Calculated properties

Crystal & Functional & Remark & Result \\
\hline
ZrRu (111) [Pm-3m]/Al₂O₃ (0001) [R-3c] & r2SCAN+rVV10 with HSE06 band edges & this method failed a lab check: a barrier's change between two metals on one substrate & n-type barrier height 3.85 eV; p-type barrier height 4.35 eV \\
HfSn/BeTe (110) & r2SCAN with HSE06 band edges & this method failed its lab check & n-type barrier height 2.12 eV; p-type barrier height 0.29 eV \\
TaSi₂/InP (110) & r2SCAN with HSE06 band edges & this method failed a lab check: a barrier's change between two contacts on one III–V crystal; this method failed a lab check: a barrier's change between two nitrides or other such compounds on Si or Ge & n-type barrier height 0.32 eV; p-type barrier height 1.02 eV \\
ErH₂/GaN (0001) & r2SCAN with HSE06 band edges & this method failed its lab check; 4f levels left out & n-type barrier height 0.83 eV; p-type barrier height 2.32 eV \\
V₂C/Ge (111) & r2SCAN with HSE06 band edges & this method failed its lab check & n-type barrier height 0.55 eV; p-type barrier height 0.11 eV \\
amorphous Al0.6Sr0.4O1.3 on Ge & r2SCAN with hybrid band edges & a learned potential made the glass; this method failed its lab check & CBO (Al₀.₆Sr₀.₄O₁.₃ minus Ge) 2.557 eV; VBO (barrier for holes from Ge into Al₀.₆Sr₀.₄O₁.₃) 2.981 eV \\
amorphous Nb₂O₅/ML MoS₂ & r2SCAN with hybrid band edges & a learned potential made the glass; this method failed its lab check & CBO (Nb₂O₅ minus MoS₂) 0.379 eV; VBO (barrier for holes from MoS₂ into Nb₂O₅) 2.801 eV \\
NiAl (110) [Pm-3m]/ZrOS (110) [P2₁3] & r2SCAN+rVV10 with HSE06 band edges & this method failed a lab check: a barrier's change between two metals on one substrate & n-type barrier height 0.94 eV; p-type barrier height 2.54 eV \\